Simulation summary

1. breakup of surface-bound SiI2CH3 into surface-bound SiICH3 and I fragments on (021)-oriented, Si-terminated C49 TiSi2 (crystal axes chosen so that a < c < b): rev-vdW-DF2 (remark: the surface itself rearranges) Si-I distance in the transition state (breaking bond) 3.22 Å, magnitude of the transition state's imaginary frequency (rigid slab) 109 cm-1, net Bader charge on the adsorbate in the transition state -0.57 e, zero-point correction to the forward barrier -0.02 eV
2. Cu substituting for Ni at the coincidence interface of NiAl(110) with Si-terminated 3C-SiC(111), one solute atom per 1.16 nm², matched at 10:14 surface cells, rotated by 10.9°, SiC strained by 1.4% and -0.6%: GGA-PBEsol (remark: the same calculation in r2SCAN missed its lab check; an idealized interface, with no sites tried inside the SiC; includes a transfer of charge that parted faces wouldn't have) Rice-Wang change in the work of separation per solute atom (negative if embrittling) (solute on the SiC fracture surface) 0.75 eV
3. the aqueous cleavage of the Si-N bond of Si(OH)3-NHSi(OH)3 (a cluster model of silicon nitride) by HF2⁻ with NH4⁺, 3 further explicit waters, etchant at 1 mol/L, its parts already together, associative path: ωB97M-V/SMD//B3LYP-D4 (remark: this method missed its lab check) electronic energy of the product complex relative to the separated reactants -113.3 kJ/mol
4. amorphous indium gallium zinc oxide with an atomic ratio of In:Ga:Zn = 2:1:1, O atom (bonded to 1 In, 1 Ga and 2 Zn at 1.90 to 2.29 Å), defect-free, quenched sample 8: r²SCAN (remark: such values missed their lab check; a learned potential made the glass) quadrupole coupling C_Q of ¹⁷O 3.82 MHz, field-gradient asymmetry η 0.85
5. gas-phase abstraction Rh(EtCp)(chd) + OH → Rh(cyclo[C(CHCH3)CHCHCHCH])(chd) + H2O, chd: 1,3-cyclohexadiene: ωB97X-D3(BJ) activation entropy at 298 K and 1 bar (from separated reactants, doublet path) -131.1 J/(mol K), zero-point contribution to the activation enthalpy (from separated reactants, doublet path) -1.4 kJ/mol
6. bare Si0.5Ge0.5(100), with buckled dimers (p(2×2)), P atom (bonded to 3 H, and to Si of the surface) of intact adsorbed PH3, coverage 0.82 per nm²: r²SCAN ΔSCF on r²SCAN+rVV10 geometries (remark: its lab check passed, but had no case like this; one random arrangement of the alloy) core-level P 2p3/2 binding energy (from the vacuum level of the adsorbate-free surface, calibrated to one measured line) 136.81 eV
7. SiHCl3 adsorbed on Si-terminated TaSi2(10-12) precovered with 7.9 Br per nm², 1.53 nm² cell: RPBE//rev-vdW-DF2 (remark: the same calculation in rev-vdW-DF2 missed its lab check on clean surfaces; the surface itself rearranges; an adsorbed state may be short-lived; the layer has a lower arrangement that the search missed; may include a further rebuilding of the surface) change in adsorption energy from the clean surface (positive if weaker) -0.04 eV
8. c-silicon, complex of a Co interstitial and a substitutional Ga impurity, charge 0, spin 1, about C3v symmetry, nucleus: Si with 4 Si at 2.35 to 2.36 Å, 4.55 Å from the atom with the most spin, mean of 3 alike: r²SCAN on HSE06 geometries (remark: the isotropic part lacks core polarization) isotropic ²⁹Si hyperfine coupling a -4.23 MHz, axial ²⁹Si hyperfine coupling b (A∥ = a + 2b) -0.61 MHz
9. amorphous ternary oxide containing gallium and zinc in a mole ratio of 2 to 1, Zn atom (bonded to 5 O at 1.93 to 2.37 Å), defect-free, quenched sample 8: r²SCAN (remark: such values missed their lab check; a learned potential made the glass) quadrupole coupling C_Q of ⁶⁷Zn 31.6 MHz, field-gradient asymmetry η 0.27
10. O dangling bond (backed by one Si) near the interface of SiO2 on pseudomorphically strained Si0.5Ge0.5(001) lattice-matched to Si, 5.3 Å into the amorphous SiO2 from interface 1, total charge 0, reaction: O-H + H′2 → O-H′ + HH′: RPBE + transition-state theory with a kT/h prefactor (remark: one path at one site in one model; the reactants have a lower arrangement; the same calculation in HSE06 missed its lab check) log10 of the zero-point-corrected forward rate per second (at 125 °C) -19.3, log10 of the zero-point-corrected forward rate per second (at 400 °C) -5.9
11. amorphous InGaZnO4 with 6.9 OH per nm², band of the Mo-Cl stretch of Cl bonded to Mo (mixed with the In-O stretch of OH bonded to Ga and In; one mode per cell) at the reacting site before the step O-MoO2Cl* + H2O → O-MoO2(OH)* + HCl (earlier: MoO2Cl2 binds at O-H and loses Cl as HCl), 1.2 nm² cell: rev-vdW-DF2 (remark: one small patch, and a learned potential made the glass) mean length of the stretching bonds 2.332 Å
12. trimolybdenum silicide [Pm-3n], vacancy-mediated migration of Ni, on Mo's site, paired with a vacancy of Mo: optB86b-vdW on r²SCAN geometries (remark: not checked against measurements) solute-vacancy binding energy (positive if they attract) 0.40 eV
13. cassiterite (tin dioxide), Sc on the Sn site, net spin 1 μB at charge 0 and 0 μB at charge -1: DD-r²SCAN + one-dimensional multiphonon theory with HSE06 coupling (remark: from an extrapolated curve; near or past the s-wave limit, so it only shows fast capture; such values missed their lab check badly, and real capture can be far faster) direct multiphonon capture cross-section at 300 K (hole capture at charge -1) 2.2e-12 cm²
14. bare β-Ga2O3(010), Si atom (in H5Si2; bonded to 2 H and Si, and to O of the surface) of reacted Si2H6 (split into H5Si2 (on O) and H (on Ga)), coverage 0.73 per nm²: r²SCAN on r²SCAN+rVV10 geometries (remark: the surface is metastable, as it has a lower form; other products may be lower) Bader charge of Si (ground state) 2.27 e, Bader charge of Si (with the core hole, counting its charge) 1.30 e, adsorbate's gain of Bader electrons with the core hole (which overstates the charge transfer) 0.34
15. α-cristobalite SiO2(101) surface with 4.9 single silanol groups/nm², reaction O-AlMe2* + H2O2 → O-AlMe(OOH)* + CH4 (co-reactant's ligand exchange; following O-H* + AlMe3 → O-AlMe2* + CH4; the grafted Al is bonded to one O and one OH of the surface), 1.63 nm² cell: HSE06-D3(BJ)//r²SCAN+rVV10 with a CCSD(T) cluster correction (remark: r2SCAN+rVV10 missed its lab check on barriers) activation barrier (from the adsorbed state) 1.06 eV, transition-state energy (relative to the separated reactants) 0.28 eV, reverse barrier (from the adsorbed products) 1.36 eV
16. HfSiO4 [I41/amd], Cu on Hf's site, charge 0, spin 3/2, about Cs symmetry, nucleus: O with 1 Si at 1.67 Å and 1 Hf at 2.15 Å, 2.88 Å from the atom with the most spin: r²SCAN on HSE06 geometries (remark: a lower, rearranged state exists; the ground state is unsure; in a test radical the isotropic part was over 25% off the all-electron value) isotropic ¹⁷O hyperfine coupling a -27.1 MHz, axial ¹⁷O hyperfine coupling b (A∥ = a + 2b) -33.2 MHz